Relaxed structures from a DFT study of these cases:
- tricarbonyl(1,3-cyclohexadiene)ruthenium adsorbed on a full inhibitor layer of trimethoxy(propyl)silane (bound by Si(nPr)(OMe)3 → SiC5H13O2* + CH3O*; 1.7 per nm²) on bare TiN(100)
- the reaction Ru(chd)(CO)3 → Ru(chd)(CO)2* + CO* (Ru(chd)(CO)3 = tricarbonyl(1,3-cyclohexadiene)ruthenium) at a full inhibitor layer of trimethoxy(propyl)silane (bound by Si(nPr)(OMe)3 → SiC5H13O2* + CH3O*; 1.7 per nm²) on bare TiN(100)
- the reaction [CH3O]* + Ru(chd)(CO)3 → [CH3O]Ru(chd)(CO)2* + CO (Ru(chd)(CO)3 = tricarbonyl(1,3-cyclohexadiene)ruthenium) at a full inhibitor layer of trimethoxy(propyl)silane (bound by Si(nPr)(OMe)3 → SiC5H13O2* + CH3O*; 1.7 per nm²) on bare TiN(100)
- tricarbonyl(1,3-cyclohexadiene)ruthenium adsorbed on a full inhibitor layer of trimethoxy(propyl)silane (bound by Si(nPr)(OMe)3 → SiC5H13O2* + CH3O*; 1.7 per nm²), less one molecule per cell, on bare TiN(100)
- the reaction Ru(chd)(CO)3 → Ru(chd)(CO)2* + CO* (Ru(chd)(CO)3 = tricarbonyl(1,3-cyclohexadiene)ruthenium) at a full inhibitor layer of trimethoxy(propyl)silane (bound by Si(nPr)(OMe)3 → SiC5H13O2* + CH3O*; 1.7 per nm²), less one molecule per cell, on bare TiN(100)
- the reaction [CH3O]* + Ru(chd)(CO)3 → [CH3O]Ru(chd)(CO)2* + CO (Ru(chd)(CO)3 = tricarbonyl(1,3-cyclohexadiene)ruthenium) at a full inhibitor layer of trimethoxy(propyl)silane (bound by Si(nPr)(OMe)3 → SiC5H13O2* + CH3O*; 1.7 per nm²), less one molecule per cell, on bare TiN(100)

They can include metastable forms and reference structures, such as a clean host or a free molecule. Learned potentials proposed many of the starting structures, and made any amorphous part.

A slab (C21H40N80O9RuSi2Ti80), relaxed in r2SCAN+rVV10 with the first 80 atoms held:
233
Lattice="13.3585 0 0 0 13.3585 0 0 0 27.5" pbc="T T F"
N 0 0 6
N 6.679 0 6
Ti 4.676 0.668 6
Ti 11.355 0.668 6
N 2.672 1.336 6
N 9.351 1.336 6
Ti 0.668 2.004 6
Ti 7.347 2.004 6
N 5.343 2.672 6
N 12.023 2.672 6
Ti 3.34 3.34 6
Ti 10.019 3.34 6
N 1.336 4.008 6
N 8.015 4.008 6
Ti 6.011 4.676 6
Ti 12.691 4.676 6
N 4.008 5.343 6
N 10.687 5.343 6
Ti 2.004 6.011 6
Ti 8.683 6.011 6
N 0 6.679 6
N 6.679 6.679 6
Ti 4.676 7.347 6
Ti 11.355 7.347 6
N 2.672 8.015 6
N 9.351 8.015 6
Ti 0.668 8.683 6
Ti 7.347 8.683 6
N 5.343 9.351 6
N 12.023 9.351 6
Ti 3.34 10.019 6
Ti 10.019 10.019 6
N 1.336 10.687 6
N 8.015 10.687 6
Ti 6.011 11.355 6
Ti 12.691 11.355 6
N 4.008 12.023 6
N 10.687 12.023 6
Ti 2.004 12.691 6
Ti 8.683 12.691 6
Ti 0 0 8.112
Ti 6.679 0 8.112
N 4.676 0.668 8.112
N 11.355 0.668 8.112
Ti 2.672 1.336 8.112
Ti 9.351 1.336 8.112
N 0.668 2.004 8.112
N 7.347 2.004 8.112
Ti 5.343 2.672 8.112
Ti 12.023 2.672 8.112
N 3.34 3.34 8.112
N 10.019 3.34 8.112
Ti 1.336 4.008 8.112
Ti 8.015 4.008 8.112
N 6.011 4.676 8.112
N 12.691 4.676 8.112
Ti 4.008 5.343 8.112
Ti 10.687 5.343 8.112
N 2.004 6.011 8.112
N 8.683 6.011 8.112
Ti 0 6.679 8.112
Ti 6.679 6.679 8.112
N 4.676 7.347 8.112
N 11.355 7.347 8.112
Ti 2.672 8.015 8.112
Ti 9.351 8.015 8.112
N 0.668 8.683 8.112
N 7.347 8.683 8.112
Ti 5.343 9.351 8.112
Ti 12.023 9.351 8.112
N 3.34 10.019 8.112
N 10.019 10.019 8.112
Ti 1.336 10.687 8.112
Ti 8.015 10.687 8.112
N 6.011 11.355 8.112
N 12.691 11.355 8.112
Ti 4.008 12.023 8.112
Ti 10.687 12.023 8.112
N 2.004 12.691 8.112
N 8.683 12.691 8.112
N 0.001 0.002 10.235
N 6.684 0.005 10.245
Ti 11.369 0.653 10.222
N 9.347 1.337 10.244
Ti 0.658 1.99 10.218
Ti 7.327 1.995 10.168
N 12.026 2.673 10.243
Ti 3.354 3.336 10.239
Ti 10.025 3.335 10.217
N 1.338 4.003 10.235
N 8.001 3.997 10.247
Ti 5.973 4.661 10.222
Ti 12.69 4.691 10.223
N 10.689 5.352 10.236
Ti 2.023 6.012 10.21
Ti 8.685 6.01 10.235
N 0.007 6.677 10.235
N 6.675 6.674 10.234
Ti 4.67 7.319 10.2
Ti 11.359 7.355 10.177
N 2.673 8.017 10.231
N 9.36 8.018 10.244
Ti 0.645 8.671 10.231
Ti 7.356 8.684 10.217
N 5.348 9.346 10.234
N 12.024 9.354 10.242
Ti 3.348 10.012 10.204
Ti 10.045 10.027 10.23
N 1.335 10.686 10.234
N 8.024 10.686 10.236
Ti 6.022 11.376 10.228
Ti 12.673 11.364 10.224
N 4.003 12.024 10.232
Ti 1.986 12.709 10.205
Ti 8.696 12.691 10.227
Ti 4.674 0.681 10.25
N 2.664 1.339 10.264
N 5.343 2.665 10.261
N 4.003 5.336 10.264
N 10.687 12.027 10.267
Ti 9.441 1.322 12.226
Ti 1.358 3.985 12.219
Ti 8.038 4.088 12.23
Ti 10.657 5.273 12.22
Ti 6.658 6.667 12.217
Ti 2.689 8.037 12.216
Ti 9.251 8.021 12.247
Ti 5.364 9.364 12.222
Ti 1.368 10.683 12.211
Ti 8.046 10.686 12.223
Ti 3.993 12.007 12.212
N 11.345 0.692 12.331
Ti 2.614 1.274 12.339
N 0.658 2.03 12.29
Ti 5.201 2.724 12.316
Ti 12.034 2.724 12.294
N 6.013 4.677 12.345
N 12.697 4.688 12.349
Ti 0.12 6.624 12.27
N 4.683 7.366 12.331
N 0.683 8.687 12.342
Ti 12.054 9.481 12.287
N 2.014 12.654 12.288
Ti 6.647 13.218 12.293
Ti 13.316 13.341 12.339
N 4.657 0.645 12.37
N 3.312 3.333 12.391
N 10.008 3.345 12.355
N 2.009 6.022 12.355
N 8.672 6.011 12.403
N 7.341 8.68 12.397
N 3.345 10.013 12.386
N 10.019 10.012 12.363
N 6.009 11.332 12.402
N 12.714 11.354 12.354
N 8.689 12.697 12.355
Ti 3.994 5.386 12.528
Ti 10.688 12.037 12.457
N 7.397 2.027 12.743
N 11.308 7.319 12.733
Si 7.007 1.803 14.379
O 3.977 5.528 14.412
Si 11.759 7.492 14.361
O 6.74 0.15 14.496
C 0.812 0.422 14.55
O 1.925 0.914 14.509
O 5.536 2.562 14.505
O 11.924 2.871 14.542
O 13.241 6.746 14.513
O 12.086 9.131 14.482
O 10.903 12.148 14.46
H 9.255 10.923 14.681
H 8.992 4.096 14.778
H 8.596 7.24 14.846
H 2.856 7.213 14.871
H 9.46 8.773 14.857
H 0.733 9.328 14.973
C 11.938 1.802 15.084
H 1.263 5.369 15.132
C 3.758 6.65 15.193
H 4.606 7.352 15.152
H 13.05 10.762 15.241
C 9.841 11.667 15.243
H 4.82 13.084 15.164
H 6.601 4.689 15.324
H 12.928 4.843 15.32
C 13.111 9.673 15.316
H 6.035 11.79 15.345
Ru 12.513 0.139 15.406
C 0.256 5.685 15.41
C 5.862 12.864 15.417
H 3.836 1.921 15.5
C 9.254 7.872 15.453
H 9.154 12.471 15.539
H 9.111 1.71 15.564
C 4.627 2.661 15.614
H 4.205 3.665 15.596
C 8.198 2.309 15.705
C 8.556 3.8 15.744
C 10.565 7.103 15.72
H 10.378 6.033 15.853
C 7.381 4.708 16.09
H 10.208 11.166 16.147
H 7.709 5.742 16.2
H 3.598 6.371 16.245
H 0.263 6.057 16.435
H 12.958 9.366 16.354
H 6.069 13.198 16.437
H 9.362 3.942 16.471
H 7.584 8.806 16.479
H 5.166 2.494 16.55
H 7.8 2 16.682
H 11.022 7.454 16.656
C 8.533 8.319 16.718
H 1.463 0.904 16.826
H 6.925 4.409 17.038
C 0.461 0.566 17.081
H 0.991 11.807 17.091
H 10.436 13.035 17.239
H 9.146 9.031 17.276
C 11.497 13.261 17.328
H 8.323 7.474 17.377
H 12.111 11.172 17.407
C 0.458 12.52 17.729
C 12.335 12.112 17.919
C 13.078 1.491 17.995
C 11.802 1.126 18.128
C 11.66 4.707 18.363
H 0.214 2.283 18.551
H 0.992 12.543 18.688
H 11.087 1.579 18.811
O 10.699 4.44 18.887
H 12.102 11.953 18.981

A slab (C20H40N80O8RuSi2Ti80), relaxed in r2SCAN+rVV10 with the first 80 atoms held:
231
Lattice="13.3585 0 0 0 13.3585 0 0 0 27.5" pbc="T T F"
N 0 0 6
N 6.679 0 6
Ti 4.676 0.668 6
Ti 11.355 0.668 6
N 2.672 1.336 6
N 9.351 1.336 6
Ti 0.668 2.004 6
Ti 7.347 2.004 6
N 5.343 2.672 6
N 12.023 2.672 6
Ti 3.34 3.34 6
Ti 10.019 3.34 6
N 1.336 4.008 6
N 8.015 4.008 6
Ti 6.011 4.676 6
Ti 12.691 4.676 6
N 4.008 5.343 6
N 10.687 5.343 6
Ti 2.004 6.011 6
Ti 8.683 6.011 6
N 0 6.679 6
N 6.679 6.679 6
Ti 4.676 7.347 6
Ti 11.355 7.347 6
N 2.672 8.015 6
N 9.351 8.015 6
Ti 0.668 8.683 6
Ti 7.347 8.683 6
N 5.343 9.351 6
N 12.023 9.351 6
Ti 3.34 10.019 6
Ti 10.019 10.019 6
N 1.336 10.687 6
N 8.015 10.687 6
Ti 6.011 11.355 6
Ti 12.691 11.355 6
N 4.008 12.023 6
N 10.687 12.023 6
Ti 2.004 12.691 6
Ti 8.683 12.691 6
Ti 0 0 8.112
Ti 6.679 0 8.112
N 4.676 0.668 8.112
N 11.355 0.668 8.112
Ti 2.672 1.336 8.112
Ti 9.351 1.336 8.112
N 0.668 2.004 8.112
N 7.347 2.004 8.112
Ti 5.343 2.672 8.112
Ti 12.023 2.672 8.112
N 3.34 3.34 8.112
N 10.019 3.34 8.112
Ti 1.336 4.008 8.112
Ti 8.015 4.008 8.112
N 6.011 4.676 8.112
N 12.691 4.676 8.112
Ti 4.008 5.343 8.112
Ti 10.687 5.343 8.112
N 2.004 6.011 8.112
N 8.683 6.011 8.112
Ti 0 6.679 8.112
Ti 6.679 6.679 8.112
N 4.676 7.347 8.112
N 11.355 7.347 8.112
Ti 2.672 8.015 8.112
Ti 9.351 8.015 8.112
N 0.668 8.683 8.112
N 7.347 8.683 8.112
Ti 5.343 9.351 8.112
Ti 12.023 9.351 8.112
N 3.34 10.019 8.112
N 10.019 10.019 8.112
Ti 1.336 10.687 8.112
Ti 8.015 10.687 8.112
N 6.011 11.355 8.112
N 12.691 11.355 8.112
Ti 4.008 12.023 8.112
Ti 10.687 12.023 8.112
N 2.004 12.691 8.112
N 8.683 12.691 8.112
N 0.001 0.002 10.234
N 6.684 0.005 10.245
Ti 11.369 0.652 10.222
N 9.347 1.337 10.243
Ti 0.658 1.989 10.219
Ti 7.327 1.996 10.166
N 12.026 2.673 10.242
Ti 3.354 3.337 10.24
Ti 10.024 3.335 10.217
N 1.338 4.003 10.235
N 8.001 3.997 10.247
Ti 5.973 4.661 10.222
Ti 12.69 4.692 10.224
N 10.689 5.353 10.237
Ti 2.023 6.012 10.211
Ti 8.685 6.011 10.235
N 0.006 6.677 10.236
N 6.675 6.674 10.234
Ti 4.67 7.319 10.201
Ti 11.359 7.355 10.176
N 2.673 8.017 10.231
N 9.36 8.019 10.244
Ti 0.645 8.671 10.231
Ti 7.355 8.684 10.216
N 5.348 9.346 10.234
N 12.024 9.354 10.242
Ti 3.348 10.012 10.204
Ti 10.045 10.027 10.23
N 1.335 10.686 10.234
N 8.024 10.686 10.235
Ti 6.022 11.376 10.228
Ti 12.673 11.364 10.224
N 4.003 12.024 10.232
Ti 1.986 12.708 10.205
Ti 8.696 12.692 10.227
Ti 4.674 0.682 10.25
N 2.665 1.339 10.262
N 5.343 2.665 10.261
N 4.003 5.336 10.264
N 10.687 12.027 10.266
Ti 9.441 1.322 12.226
Ti 1.359 3.984 12.219
Ti 8.039 4.088 12.23
Ti 10.656 5.273 12.22
Ti 6.658 6.666 12.217
Ti 2.689 8.037 12.217
Ti 9.25 8.022 12.246
Ti 5.364 9.364 12.222
Ti 1.368 10.682 12.211
Ti 8.046 10.687 12.223
Ti 3.993 12.008 12.212
N 11.344 0.693 12.332
Ti 2.616 1.274 12.333
N 0.658 2.029 12.293
Ti 5.202 2.724 12.316
Ti 12.033 2.723 12.287
N 6.014 4.677 12.345
Ti 0.12 6.624 12.271
N 4.683 7.366 12.332
N 0.682 8.686 12.344
Ti 12.054 9.481 12.287
N 2.014 12.655 12.29
Ti 6.647 13.218 12.293
Ti 13.318 13.339 12.336
N 4.658 0.646 12.371
N 3.313 3.333 12.392
N 10.008 3.345 12.357
N 12.697 4.687 12.351
N 2.009 6.022 12.356
N 8.671 6.011 12.403
N 7.341 8.68 12.397
N 3.345 10.013 12.386
N 10.019 10.012 12.363
N 6.009 11.332 12.402
N 12.714 11.354 12.355
Ti 10.688 12.037 12.45
N 8.689 12.697 12.355
Ti 3.994 5.386 12.527
N 7.399 2.028 12.746
N 11.307 7.319 12.735
Si 7.01 1.804 14.382
O 3.976 5.529 14.413
Si 11.752 7.495 14.364
O 6.739 0.151 14.498
C 0.813 0.416 14.55
O 1.923 0.907 14.525
O 5.539 2.564 14.51
O 13.233 6.747 14.526
O 12.083 9.133 14.482
O 10.901 12.145 14.462
O 11.918 2.877 14.561
H 9.256 10.918 14.677
H 9.037 4.079 14.815
H 8.59 7.239 14.826
H 9.45 8.775 14.825
H 2.847 7.209 14.869
H 0.727 9.326 14.987
C 11.956 1.8 15.077
H 4.597 7.357 15.146
H 1.248 5.373 15.163
C 3.752 6.652 15.191
H 13.048 10.766 15.231
C 9.824 11.678 15.234
H 4.815 13.093 15.157
H 6.638 4.691 15.299
H 12.914 4.837 15.31
C 13.103 9.678 15.318
H 6.023 11.794 15.343
Ru 12.501 0.133 15.404
C 0.234 5.682 15.421
C 9.241 7.881 15.431
C 5.854 12.869 15.415
H 3.835 1.934 15.504
H 9.125 12.485 15.494
H 9.109 1.692 15.573
C 4.633 2.668 15.619
H 4.219 3.675 15.602
C 8.201 2.298 15.714
C 10.551 7.12 15.721
C 8.574 3.785 15.77
H 10.365 6.052 15.872
C 7.398 4.703 16.085
H 7.731 5.733 16.206
H 3.595 6.375 16.244
H 10.172 11.201 16.158
H 0.221 6.049 16.45
H 7.559 8.83 16.421
H 12.94 9.384 16.358
H 6.059 13.201 16.436
H 9.362 3.918 16.519
H 5.171 2.494 16.554
H 7.795 1.983 16.686
H 10.999 7.489 16.654
C 8.503 8.345 16.68
H 1.462 0.832 16.842
H 6.912 4.406 17.019
C 0.446 0.528 17.088
H 0.909 11.752 17.107
H 9.109 9.063 17.237
H 10.39 13.11 17.206
H 8.283 7.508 17.347
C 11.457 13.301 17.31
H 12.005 11.193 17.379
C 0.389 12.483 17.735
C 12.251 12.122 17.903
C 13.084 1.478 17.993
C 11.795 1.156 18.114
H 0.237 2.255 18.553
H 0.908 12.49 18.703
H 11.091 1.634 18.79
H 11.997 11.961 18.959
